N2H4* → NH2NH* + H* on Mo(110) already carrying 3.6 × 10¹⁴ Br adatoms/cm² (periodic surface cell of 1.12 square nanometres) was studied in harmonic transition-state theory on RPBE//rev-vdW-DF2, where its log10 of the forward rate coefficient in s⁻¹ at 200 °C equals 7.9, its log10 of the forward rate coefficient in s⁻¹ at 300 °C equals 8.8, its log10 of the forward rate coefficient in s⁻¹ at 400 °C equals 9.5 and its lg(k_rev/s⁻¹) at 300 °C, site-normalised, unit coverages equals 0.3.

the reaction Ir(acac)(CO)2* → Ir(CO)2* + acac* on Si-terminated IrSi(011) (axes b < a < c) (acac: acetylacetonate) was studied in harmonic transition-state theory on optB88-vdW//rev-vdW-DF2 (remark: the same calculation in rev-vdW-DF2 missed its lab check on barriers), where its log10 of the forward rate coefficient in s⁻¹ at 200 °C equals 13.0, its log10 of the forward rate coefficient in s⁻¹ at 300 °C equals 13.1, its log10 of the forward rate coefficient in s⁻¹ at 400 °C equals 13.1, its lg(k_rev/s⁻¹) at 300 °C, site-normalised, unit coverages equals 3.5 and its log10 of the reactive uptake coefficient per gas-surface collision at T = 300 °C equals 0.0.

Within harmonic transition-state theory on rev-vdW-DF2, the H-transfer step from adsorbed BH3 to the Ir(111) surface, BH3* → BH2* + H* (remark: this method missed its lab check on barriers; the saddle is mainly another motion than the bond's breaking; further bonds break past the saddle) is found to have a log10 of the forward rate coefficient in s⁻¹ at 200 °C of 12.9, a log10 of the forward rate coefficient in s⁻¹ at 300 °C of 13.0, a log10 of the forward rate coefficient in s⁻¹ at 400 °C of 13.0, a lg(k_rev/s⁻¹) at 300 °C, site-normalised, unit coverages of 12.4 and a log10 of the reactive uptake coefficient per gas-surface collision at T = 300 °C of 0.0.

Within harmonic transition-state theory on r2SCAN+rVV10//rev-vdW-DF2, the O-transfer step from adsorbed CH3CO to the Rh(111) surface, CH3CO* → CH3C* + O* (remark: the same calculation in rev-vdW-DF2 missed its lab check on barriers; the slab's lower magnetic state isn't used) is found to have a log10 of the forward rate coefficient in s⁻¹ at 200 °C of -1.3, a log10 of the forward rate coefficient in s⁻¹ at 300 °C of 1.1, a log10 of the forward rate coefficient in s⁻¹ at 400 °C of 2.8 and a lg(k_rev/s⁻¹) at 300 °C, site-normalised, unit coverages of -2.6.

bond cleavage in TaF4* yielding TaF3* + F* on ε-TaN(10-11) terminated by N atoms was studied in harmonic transition-state theory on optB88-vdW//rev-vdW-DF2 (remark: the same calculation in rev-vdW-DF2 missed its lab check on barriers), where its log10 of the forward rate coefficient in s⁻¹ at 200 °C equals 8.5, its log10 of the forward rate coefficient in s⁻¹ at 300 °C equals 9.4, its log10 of the forward rate coefficient in s⁻¹ at 400 °C equals 10.0 and its lg(k_rev/s⁻¹) at 300 °C, site-normalised, unit coverages equals 3.9.

Within harmonic transition-state theory on optB88-vdW//rev-vdW-DF2, the reaction CHCHCCO* → CHCHC* + CO* on Ru(10-15) (remark: the same calculation in rev-vdW-DF2 missed its lab check on barriers) is found to have a log10 of the forward rate coefficient in s⁻¹ at 200 °C of 8.0, a log10 of the forward rate coefficient in s⁻¹ at 300 °C of 9.1, a log10 of the forward rate coefficient in s⁻¹ at 400 °C of 9.8 and a lg(k_rev/s⁻¹) at 300 °C, site-normalised, unit coverages of -0.8.

Within harmonic transition-state theory on rev-vdW-DF2, Cl loss from adsorbed SiH2Cl2 to give SiH2Cl* and Cl* on Co/Si-terminated CoSi(100) with 20.5 atoms/nm² of predeposited Co (cell cross-section 1.17 nm^2) (remark: this method missed its lab check on clean surfaces' barriers; it may split as it lands; the saddle is mainly another motion than the bond's breaking; further bonds break past the saddle) is found to have a log10 of the forward rate coefficient in s⁻¹ at 200 °C of 11.6, a log10 of the forward rate coefficient in s⁻¹ at 300 °C of 11.7 and a log10 of the forward rate coefficient in s⁻¹ at 400 °C of 11.8.

the reaction Al(iPr-amd)(C2H5)* → Al(iPr-amd)* + C2H5* on Al/Co-terminated CoAl(110) (iPr-amd: N,N'-diisopropylacetamidinate) was studied in harmonic transition-state theory on r2SCAN+rVV10//rev-vdW-DF2 (remark: the same calculation in rev-vdW-DF2 missed its lab check on barriers; the slab's lower magnetic state isn't used), where its log10 of the forward rate coefficient in s⁻¹ at 200 °C equals 13.0, its log10 of the forward rate coefficient in s⁻¹ at 300 °C equals 13.1, its log10 of the forward rate coefficient in s⁻¹ at 400 °C equals 13.1 and its lg(k_rev/s⁻¹) at 300 °C, site-normalised, unit coverages equals 5.8.

the dissociation of adsorbed MoNF4 into adsorbed MoF4 and N on Mo/N-terminated β-Mo2N(001) was studied in harmonic transition-state theory on optB88-vdW//rev-vdW-DF2 (remark: the same calculation in rev-vdW-DF2 missed its lab check on barriers), where its log10 of the forward rate coefficient in s⁻¹ at 200 °C equals -2.3, its log10 of the forward rate coefficient in s⁻¹ at 300 °C equals 0.5, its log10 of the forward rate coefficient in s⁻¹ at 400 °C equals 2.5 and its lg(k_rev/s⁻¹) at 300 °C, site-normalised, unit coverages equals -2.7.

the reaction CNH2* → NH2* + C* on Ni/Si-terminated NiSi(010) (axes b < a < c) was studied in harmonic transition-state theory on rev-vdW-DF2 (remark: this method missed its lab check on barriers), where its log10 of the forward rate coefficient in s⁻¹ at 200 °C equals 4.0, its log10 of the forward rate coefficient in s⁻¹ at 300 °C equals 5.7, its log10 of the forward rate coefficient in s⁻¹ at 400 °C equals 6.8 and its lg(k_rev/s⁻¹) at 300 °C, site-normalised, unit coverages equals 2.3.

Within harmonic transition-state theory on optB88-vdW//rev-vdW-DF2, dissociation of adsorbed CH into C and H adatoms on the Si-terminated CoSi2(111) surface (remark: the same calculation in rev-vdW-DF2 missed its lab check on barriers; the surface itself rearranges) is found to have a log10 of the forward rate coefficient in s⁻¹ at 200 °C of 1.2, a log10 of the forward rate coefficient in s⁻¹ at 300 °C of 3.3, a log10 of the forward rate coefficient in s⁻¹ at 400 °C of 4.9 and a lg(k_rev/s⁻¹) at 300 °C, site-normalised, unit coverages of 7.3.

Within harmonic transition-state theory on RPBE//rev-vdW-DF2, the elementary step *Al(acac) → *Al + *acac over Co(0001) (acac: acetylacetonate) (remark: the barrier may be far too high, as the path may not begin at the reactant's lowest pose) is found to have a log10 of the forward rate coefficient in s⁻¹ at 200 °C of -18.7, a log10 of the forward rate coefficient in s⁻¹ at 300 °C of -13.5, a log10 of the forward rate coefficient in s⁻¹ at 400 °C of -9.9 and a lg(k_rev/s⁻¹) at 300 °C, site-normalised, unit coverages of 9.5.

Within harmonic transition-state theory on rev-vdW-DF2, splitting of chemisorbed AlClF2 into adsorbed AlClF and a fluorine adatom on Al-terminated RuAl(100) (remark: this method missed its lab check on barriers) is found to have a log10 of the forward rate coefficient in s⁻¹ at 200 °C of 1.2, a log10 of the forward rate coefficient in s⁻¹ at 300 °C of 3.3, a log10 of the forward rate coefficient in s⁻¹ at 400 °C of 4.8, a lg(k_rev/s⁻¹) at 300 °C, site-normalised, unit coverages of 8.7 and a log10 of the reactive uptake coefficient per gas-surface collision at T = 300 °C of 0.0.

Within harmonic transition-state theory on r2SCAN+rVV10//rev-vdW-DF2, splitting of chemisorbed (CH3)3CNH2 into adsorbed (CH3)3CNH and a hydrogen adatom on Si-terminated TaSi2(10-12) (remark: the same calculation in rev-vdW-DF2 missed its lab check on barriers) is found to have a log10 of the forward rate coefficient in s⁻¹ at 200 °C of 4.6, a log10 of the forward rate coefficient in s⁻¹ at 300 °C of 6.1, a log10 of the forward rate coefficient in s⁻¹ at 400 °C of 7.1, a lg(k_rev/s⁻¹) at 300 °C, site-normalised, unit coverages of -1.5 and a log10 of the reactive uptake coefficient per gas-surface collision at T = 300 °C of -0.9.

Within harmonic transition-state theory on r2SCAN+rVV10//rev-vdW-DF2, the reaction Al(C2H5)3Cl* + Ti(CH3)Cl2* → Al(C2H5)2Cl* + Ti(C2H5)(CH3)Cl2* on Al-terminated γ-TiAl(110) (remark: the same calculation in rev-vdW-DF2 missed its lab check on barriers; the energy of spin polarization is rev-vdW-DF2's; the slab's lower magnetic state isn't used) is found to have a log10 of the forward rate constant in site⁻¹ s⁻¹ at 200 °C and unit coverages of 8.6, a log10 of the forward rate constant in site⁻¹ s⁻¹ at 300 °C and unit coverages of 9.1 and a log10 of the forward rate constant in site⁻¹ s⁻¹ at 400 °C and unit coverages of 9.4.

the reaction Al(MeCp)(CH3)2* → Al(CH3)2* + (MeCp)* on Al/Sc-terminated Al3Sc(111) was studied in harmonic transition-state theory on rev-vdW-DF2 (remark: this method missed its lab check on barriers), where its log10 of the forward rate coefficient in s⁻¹ at 200 °C equals 11.9, its log10 of the forward rate coefficient in s⁻¹ at 300 °C equals 12.0, its log10 of the forward rate coefficient in s⁻¹ at 400 °C equals 12.2, its lg(k_rev/s⁻¹) at 300 °C, site-normalised, unit coverages equals 4.0 and its log10 of the reactive uptake coefficient per gas-surface collision at T = 300 °C equals 0.0.

the reaction Cu(Cp)* + H* → Cu* + CpH* on Cu(111) was studied in harmonic transition-state theory on r2SCAN+rVV10//rev-vdW-DF2 (remark: the same calculation in rev-vdW-DF2 missed its lab check on barriers; only an estimate, as no saddle converged), where its log10 of the forward rate constant in site⁻¹ s⁻¹ at 200 °C and unit coverages equals -0.9, its log10 of the forward rate constant in site⁻¹ s⁻¹ at 300 °C and unit coverages equals 1.6, its log10 of the forward rate constant in site⁻¹ s⁻¹ at 400 °C and unit coverages equals 3.4 and its lg(k_rev/s⁻¹) at 300 °C, site-normalised, unit coverages equals 8.9.

the surface dissociation step CH3N(CH2)CH2* + * → CH3N(CH)CH2* + H* on Al/Rh-terminated RhAl(110) was studied in harmonic transition-state theory on rev-vdW-DF2 (remark: this method missed its lab check on barriers), where its log10 of the forward rate coefficient in s⁻¹ at 200 °C equals 5.2, its log10 of the forward rate coefficient in s⁻¹ at 300 °C equals 6.6, its log10 of the forward rate coefficient in s⁻¹ at 400 °C equals 7.5 and its lg(k_rev/s⁻¹) at 300 °C, site-normalised, unit coverages equals 5.0.

Within harmonic transition-state theory on r2SCAN+rVV10//rev-vdW-DF2, the reaction WCl* → W* + Cl* on Si-terminated tetragonal WSi2(112) (remark: the same calculation in rev-vdW-DF2 missed its lab check on barriers) is found to have a log10 of the forward rate coefficient in s⁻¹ at 200 °C of -3.9, a log10 of the forward rate coefficient in s⁻¹ at 300 °C of -1.0, a log10 of the forward rate coefficient in s⁻¹ at 400 °C of 1.0 and a lg(k_rev/s⁻¹) at 300 °C, site-normalised, unit coverages of 8.1.

Within harmonic transition-state theory on r2SCAN+rVV10//rev-vdW-DF2, the reaction Ni(CH2CHCH2)* → Ni* + CH2CHCH2* on Ni-terminated δ-Ni2Si(100) (axes b < a < c) (remark: the same calculation in rev-vdW-DF2 missed its lab check on barriers; the saddle has no imaginary mode on a rigid slab) is found to have a log10 of the forward rate coefficient in s⁻¹ at 200 °C of 8.8, a log10 of the forward rate coefficient in s⁻¹ at 300 °C of 9.5, a log10 of the forward rate coefficient in s⁻¹ at 400 °C of 10.0 and a lg(k_rev/s⁻¹) at 300 °C, site-normalised, unit coverages of 11.2.

the reaction Al(N(CH3)2)(EtCp)* → Al(N(CH3)2)* + (EtCp)* on Al/Ir-terminated IrAl(110) was studied in harmonic transition-state theory on rev-vdW-DF2 (remark: this method missed its lab check on barriers), where its log10 of the forward rate coefficient in s⁻¹ at 200 °C equals 9.1, its log10 of the forward rate coefficient in s⁻¹ at 300 °C equals 9.9, its log10 of the forward rate coefficient in s⁻¹ at 400 °C equals 10.4 and its lg(k_rev/s⁻¹) at 300 °C, site-normalised, unit coverages equals 8.2.

Within harmonic transition-state theory on r2SCAN+rVV10//rev-vdW-DF2, the surface reaction C2H5_ads → CH3_ads + CH2_ads at the N/Ti-terminated (100) surface of TiN (remark: the same calculation in rev-vdW-DF2 missed its lab check on barriers) is found to have a log10 of the forward rate coefficient in s⁻¹ at 200 °C of -15.0, a log10 of the forward rate coefficient in s⁻¹ at 300 °C of -10.2, a log10 of the forward rate coefficient in s⁻¹ at 400 °C of -6.9 and a lg(k_rev/s⁻¹) at 300 °C, site-normalised, unit coverages of -0.4.

I atom transfer from adsorbed SiI3N(CH3)2 to the Si-terminated C54-TiSi2(111) surface, leaving SiI2N(CH3)2* was studied in harmonic transition-state theory on rev-vdW-DF2 (remark: this method missed its lab check on barriers), where its log10 of the forward rate coefficient in s⁻¹ at 200 °C equals 9.4, its log10 of the forward rate coefficient in s⁻¹ at 300 °C equals 9.8, its log10 of the forward rate coefficient in s⁻¹ at 400 °C equals 10.2, its lg(k_rev/s⁻¹) at 300 °C, site-normalised, unit coverages equals -1.2 and its log10 of the reactive uptake coefficient per gas-surface collision at T = 300 °C equals -1.2.

Within harmonic transition-state theory on RPBE//rev-vdW-DF2, CHCHC_ad → CHCC_ad + H_ad on the (010) facet of ScSi terminated by both Sc and Si (axis lengths c < a < b) is found to have a log10 of the forward rate coefficient in s⁻¹ at 200 °C of -3.5, a log10 of the forward rate coefficient in s⁻¹ at 300 °C of -0.5 and a log10 of the forward rate coefficient in s⁻¹ at 400 °C of 1.6.

Within harmonic transition-state theory on r2SCAN+rVV10//rev-vdW-DF2, the surface step AlH2(N(CH3)3)* → AlH(N(CH3)3)* + H* on the Al/Ni-terminated NiAl(110) surface (remark: the same calculation in rev-vdW-DF2 missed its lab check on barriers) is found to have a log10 of the forward rate coefficient in s⁻¹ at 200 °C of 12.0, a log10 of the forward rate coefficient in s⁻¹ at 300 °C of 12.3, a log10 of the forward rate coefficient in s⁻¹ at 400 °C of 12.4 and a lg(k_rev/s⁻¹) at 300 °C, site-normalised, unit coverages of 11.1.

Within harmonic transition-state theory on optB88-vdW//rev-vdW-DF2, the reaction H2O* + Cl* → HCl* + OH* on Mo/Si-terminated tetragonal MoSi2(110) (remark: the same calculation in rev-vdW-DF2 missed its lab check on barriers) is found to have a log10 of the forward rate constant in site⁻¹ s⁻¹ at 200 °C and unit coverages of 3.1, a log10 of the forward rate constant in site⁻¹ s⁻¹ at 300 °C and unit coverages of 4.6, a log10 of the forward rate constant in site⁻¹ s⁻¹ at 400 °C and unit coverages of 5.7 and a lg(k_rev/s⁻¹) at 300 °C, site-normalised, unit coverages of 11.7.

Within harmonic transition-state theory on RPBE//rev-vdW-DF2, splitting of chemisorbed Mo(OH) into adsorbed MoO and a hydrogen adatom on Si-terminated Mo5Si3(110) (remark: the barrier may be too low, as DFT didn't follow the whole path) is found to have a log10 of the forward rate coefficient in s⁻¹ at 200 °C of 1.5, a log10 of the forward rate coefficient in s⁻¹ at 300 °C of 3.4, a log10 of the forward rate coefficient in s⁻¹ at 400 °C of 4.8 and a lg(k_rev/s⁻¹) at 300 °C, site-normalised, unit coverages of 1.3.

the dissociation of adsorbed Al(CH3)2ClI into adsorbed Al(CH3)ClI and CH3 on the Al-terminated Al3Ta(110) surface was studied in harmonic transition-state theory on rev-vdW-DF2 (remark: this method missed its lab check on barriers; the barrier may be too low, as DFT didn't follow the whole path), where its log10 of the forward rate coefficient in s⁻¹ at 200 °C equals 1.9, its log10 of the forward rate coefficient in s⁻¹ at 300 °C equals 3.6, its log10 of the forward rate coefficient in s⁻¹ at 400 °C equals 4.8 and its lg(k_rev/s⁻¹) at 300 °C, site-normalised, unit coverages equals -0.4.

the reaction CH3N(C)CH2CN(CH)CH3* → CH3N(C)CH2CNCH3* + CH* on Ni(111) was studied in harmonic transition-state theory on RPBE//rev-vdW-DF2, where its log10 of the forward rate coefficient in s⁻¹ at 200 °C equals 7.8, its log10 of the forward rate coefficient in s⁻¹ at 300 °C equals 8.6, its log10 of the forward rate coefficient in s⁻¹ at 400 °C equals 9.2 and its lg(k_rev/s⁻¹) at 300 °C, site-normalised, unit coverages equals 0.3.